First-principles data

r2SCAN predicts that the Si dopant in an asymmetrical Σ9 [1$\bar{1}$0] (111)/($\bar{1}$$\bar{1}$5) tilt grain boundary of FCC Cu (A = 1.00 nm² per solute) (remark: only its sign was checked against measurements) has a change in ideal work of separation per segregant atom, Rice-Wang thermodynamic model, segregant at its most favourable site on either fracture surface (negative if embrittling) of -0.22 eV and a change in the Griffith work of interfacial separation due to the solute (most stable site on either fracture surface) of -0.04 J/m2.
PBEsol gives C segregant at the Σ11 (113)[1$\bar{1}$0] STGB in fcc Ag (A = 0.70 nm² per solute) (remark: only its sign in r2SCAN was checked against measurements) a change in ideal work of separation per segregant atom, Rice-Wang thermodynamic model, segregant at its most favourable site on either fracture surface (negative if embrittling) of -0.01 eV.
r2SCAN predicts that Cr at the coincidence interface of Ru(0001) with Si-terminated 3C-SiC(111) (one solute atom per 0.76 nm², matched at 4:3 surface cells, rotated by 30°, SiC strained by 1.4% and 1.4%) (remark: this method missed its lab check; an idealized interface, with no sites tried inside the SiC) has a Rice-Wang embrittlement energy per solute atom, signed negative for embrittlers and positive for cohesion enhancers, solute ending up on the Ru fracture surface of 0.07 eV and a change in work of separation per unit area (solute on the Ru fracture surface) of 0.01 J/m2.
RPBE predicts that Pt at the coincidence interface of Ru(0001) with bcc Ta(110) (one solute atom per 0.76 nm², matched at 6:5 surface cells, rotated by 19.5°, Ta strained by 0.2% and -1.8%) (remark: the same calculation in r2SCAN missed its lab check; an idealized interface, with no sites tried inside the Ta; the conductor would break within itself first) has a Rice-Wang embrittlement energy per solute atom, signed negative for embrittlers and positive for cohesion enhancers, solute ending up on the Ta fracture surface of -1.18 eV.
r2SCAN predicts that Mn at the coincidence boundary between Ir (111) and Ti (0001) (interfacial solute density of one atom per 1.02 nm², 16:13 surface cells in coincidence at 13.9°, titanium layer strained by 2.7% and 2.7%) (remark: this method missed its lab check; an idealized interface, with no sites tried inside the Ti; the interface's composition is only metastable; a lower structure may exist; the conductor would break within itself first) has a Rice-Wang embrittlement energy per solute atom, signed negative for embrittlers and positive for cohesion enhancers, solute ending up on the Ir fracture surface of -0.25 eV and a change in work of separation per unit area (solute on the Ir fracture surface) of -0.04 J/m2.
PBEsol predicts that Si at the Σ3 (111)[1$\bar{1}$0] symmetric tilt grain boundary of bcc Ta (A = 0.76 nm² per solute) (remark: only its sign in r2SCAN was checked against measurements) has a change in Griffith work of interfacial separation per solute atom (Rice-Wang, negative if embrittling), solute kept at the site where cleavage finds it of 0.38 eV.
PBEsol predicts that interstitial N at the coherent interface of C54 TiSi2(001) with O-terminated α-quartz SiO2(0001) (solute coverage of one atom per 0.59 nm², surface unit cells matched 1:1, relative rotation 0.1°, -2.9% and -3.4% strain on SiO$_{2}$, a < b < c setting) (remark: the same calculation in r2SCAN missed its lab check; an idealized interface, with no sites tried inside the SiO2; the conductor would break within itself first; the fracture surfaces are metastable; the bare oxygen-rich face may have a lower form) has a Rice-Wang change in work of separation per solute atom, solute on the TiSi$_{2}$ fracture surface (negative if embrittling) of -0.47 eV.
r2SCAN gives Mn at the Σ11 (332)[1-10] symmetric tilt grain boundary in bcc Mo (one solute atom per 0.93 nm²) (remark: only its sign was checked against measurements) a change in ideal work of separation per segregant atom, Rice-Wang thermodynamic model, segregant at its most favourable site on either fracture surface (negative if embrittling) of -0.45 eV and a change in the Griffith work of interfacial separation due to the solute (most stable site on either fracture surface) of -0.08 J/m2.
r2SCAN predicts that an atom of arsenic in place of silicon at the coincidence boundary between Si-terminated (111) NiSi$_{2}$ and Ta-terminated (0001) TaN of the WC structure type (one solute per 0.88 nm² of interface, lattice-matched at 7:12 surface cells with a 10.9° twist, mismatch strain of -1% and -1% taken up by TaN) (remark: this method missed its lab check; an idealized interface, with no sites tried inside the TaN; the host has moments that may be an artifact; the conductor would break within itself first) has a Rice-Wang change in work of separation per solute atom, solute on the TaN fracture surface (negative if embrittling) of -2.38 eV and a change in interfacial work of separation ΔW$_{sep}$ per area, solute on the TaN side after fracture of -0.43 J/m2.
PBEsol predicts that titanium substituted for silicon at the Σ11 (113)[1$\bar{1}$0] symmetrical tilt grain boundary in fluorite-structured NiSi$_{2}$ (A = 0.72 nm² per solute) (remark: not checked against measurements; the cut leaves faces that lie above the crystal's plain ones) has a change in Griffith work of interfacial separation per solute atom (Rice-Wang, negative if embrittling), solute kept at the site where cleavage finds it of 2.03 eV.
r2SCAN gives Ni segregated to the coincidence interface between Ru(0001) and N-terminated TaN(0001) in the WC structure (one solute per 1.01 nm² of interface, lattice-matched at 16:13 surface cells with a 13.9° twist, mismatch strain of 2.2% and 2.2% taken up by TaN) (remark: this method missed its lab check; an idealized interface, with no sites tried inside the TaN; the fracture surfaces are metastable) a Rice-Wang change in work of separation per solute atom, solute on the TaN fracture surface (negative if embrittling) of 0.23 eV and a change in interfacial work of separation ΔW$_{sep}$ per area, solute on the TaN side after fracture of 0.04 J/m2.
RPBE predicts that Ni substituting for Al at the Σ3 (112)[1$\bar{1}$0] symmetric tilt grain boundary in L1_2 Al$_{3}$Sc (A = 1.64 nm² per solute) (remark: not checked against measurements; the cut leaves faces that lie above the crystal's plain ones) has a change in ideal work of separation per segregant atom, Rice-Wang thermodynamic model, segregant at its most favourable site on either fracture surface (negative if embrittling) of -0.26 eV.
RPBE predicts that Ru substituting for Si at the (011) twin boundary in C54 TiSi2 (one solute atom per 1.13 nm², with a the shortest axis and c the longest) (remark: not checked against measurements; the fracture surfaces are metastable) has a change in ideal work of separation per segregant atom, Rice-Wang thermodynamic model, segregant at its most favourable site on either fracture surface (negative if embrittling) of -0.92 eV.
RPBE predicts that Ni at the Cu/SiO$_{2}$ coincidence phase boundary, (111) plane of Cu against the O-terminated (0001) plane of α-quartz SiO$_{2}$ (one solute per 0.66 nm² of interface, lattice-matched at 4:1 surface cells with a 0° twist, mismatch strain of 2.8% and 2.8% taken up by SiO$_{2}$) (remark: the same calculation in r2SCAN missed its lab check; an idealized interface, with no sites tried inside the SiO2; the conductor would break within itself first; the bare oxygen-rich face may have a lower form) has a Rice-Wang embrittlement energy per solute atom, signed negative for embrittlers and positive for cohesion enhancers, solute ending up on the Cu fracture surface of -0.08 eV.
RPBE gives Sn at the coincidence interface of Ir(111) with β-Si3N4(0001) (one solute atom per 1.60 nm², matched at 25:3 surface cells, rotated by 30°, Si3N4 strained by 3.2% and 3.2%) (remark: the same calculation in r2SCAN missed its lab check; an idealized interface, with no sites tried inside the Si3N4; the fracture surfaces are metastable) a Rice-Wang embrittlement energy per solute atom, signed negative for embrittlers and positive for cohesion enhancers, solute ending up on the Ir fracture surface of -0.57 eV.
r2SCAN predicts that Cr at the fcc Rh Σ5 (210)[001] symmetric tilt GB (A = 0.81 nm² per solute) (remark: only its sign was checked against measurements; the host has moments that may be an artifact) has a change in Griffith work of interfacial separation per solute atom (Rice-Wang, negative if embrittling), solute kept at the site where cleavage finds it of 0.15 eV and a change in work of separation per area, solute retained at the site exposed by cleavage of 0.03 J/m2.
rev-vdW-DF2 predicts that Ni solute at the Cu(111)∥BLG coincidence-lattice interface (one solute atom per 0.66 nm², matched at 12:13 surface cells, rotated by 16.1°, graphene strained by -1.5% and -1.5%) (remark: the same calculation in r2SCAN missed its lab check; an idealized interface, with no sites tried inside the graphene) has a Rice-Wang embrittlement energy per solute atom, signed negative for embrittlers and positive for cohesion enhancers, solute ending up on the Cu fracture surface of 0.01 eV.
PBEsol gives O at the fcc Au Σ5 (210)[001] symmetric tilt GB (A = 0.76 nm² per solute) (remark: only its sign in r2SCAN was checked against measurements) a change in Griffith work of interfacial separation per solute atom (Rice-Wang, negative if embrittling), solute kept at the site where cleavage finds it of -1.01 eV.
r2SCAN gives Nb substituting for Rh at the Σ3 (111)[1-10] symmetric tilt grain boundary in CsCl-type RhAl (one solute atom per 0.61 nm²) (remark: not checked against measurements; the fracture surfaces are metastable) a change in ideal work of separation per segregant atom, Rice-Wang thermodynamic model, segregant at its most favourable site on either fracture surface (negative if embrittling) of -0.16 eV, a change in the Griffith work of interfacial separation due to the solute (most stable site on either fracture surface) of -0.04 J/m2 and a solute segregation energy to the free surface of RhAl, substitutional bulk reference, most favourable site on either fracture surface (negative favours segregation) of -1.77 eV.
PBEsol predicts that Zn-doped Σ5 (310)[001] symmetric tilt grain boundary of bcc W (A = 0.79 nm² per solute) (remark: only its sign in r2SCAN was checked against measurements) has a change in ideal work of separation per segregant atom, Rice-Wang thermodynamic model, segregant at its most favourable site on either fracture surface (negative if embrittling) of -1.86 eV.
r2SCAN predicts that Ru at the Ir(111)/3C-SiC(111) coincidence interface with Si-terminated SiC (one solute per 0.77 nm² of interface, lattice-matched at 4:3 surface cells with a 30° twist, mismatch strain of 1.9% and 1.9% taken up by SiC) (remark: this method missed its lab check; an idealized interface, with no sites tried inside the SiC; the conductor would break within itself first) has a Rice-Wang embrittlement energy per solute atom, signed negative for embrittlers and positive for cohesion enhancers, solute ending up on the Ir fracture surface of -0.10 eV and a change in work of separation per unit area (solute on the Ir fracture surface) of -0.02 J/m2.
PBEsol gives Y at the coincidence boundary between Cu (111) and Ru (0001) (interfacial solute density of one atom per 0.72 nm², 13:12 surface cells in coincidence at 16.1°, ruthenium layer strained by -2.7% and -2.7%) (remark: the same calculation in r2SCAN missed its lab check; an idealized interface, with no sites tried inside the Ru; the conductor would break within itself first) a Rice-Wang embrittlement energy per solute atom, signed negative for embrittlers and positive for cohesion enhancers, solute ending up on the Cu fracture surface of -0.82 eV.
r2SCAN predicts that Ni at the Mo/TiN coincidence phase boundary, (110) plane of Mo against the N-terminated (111) plane of TiN (one solute per 0.98 nm² of interface, lattice-matched at 14:13 surface cells with a 0.8° twist, mismatch strain of 0.2% and -2.7% taken up by TiN) (remark: this method missed its lab check; an idealized interface, with no sites tried inside the TiN; the fracture surfaces are metastable) has a Rice-Wang embrittlement energy per solute atom, signed negative for embrittlers and positive for cohesion enhancers, solute ending up on the Mo fracture surface of -0.56 eV and a change in work of separation per unit area (solute on the Mo fracture surface) of -0.09 J/m2.
RPBE predicts that Ga in hcp Ru at the symmetric tilt grain boundary with boundary plane (10$\bar{1}$2) and rotation axis [1$\bar{2}$10] (A = 0.69 nm² per solute) (remark: only its sign in r2SCAN was checked against measurements) has a change in ideal work of separation per segregant atom, Rice-Wang thermodynamic model, segregant at its most favourable site on either fracture surface (negative if embrittling) of -1.14 eV.